First-principles data

| Formula | Space group | Method | Result |
|---|---|---|---|
| Mo3VTa4 | No. 47 | r²SCAN | bare plasma frequency ωpl 4.92 eV; root-mean-square Fermi velocity 4.34 ×10⁵ m/s; ρλ 9.99 ×10⁻¹⁶ Ω m²; min. plasma freq. 3.91 eV; largest intraband plasma frequency 5.99 eV; ρ0λ along the best axis 7.26 ×10⁻¹⁶ Ω m² |
| Ta3ScC4 | No. 65 | r²SCAN | mean Bader basin volume V_Bader of Sc 8.5 Å³; mean Bader basin volume V_Bader of Ta 10.9 Å³; mean Bader basin volume V_Bader of C 12.4 Å³ |
| Pd6Ba3Sb2As | No. 164 | r2SCAN+rVV10 | CIELAB lightness 69; a* 4; CIELAB b* 3; chroma C* 5 |
| C18H17NO | P-1 | HSE06 | calculated bandgap 4.3 eV |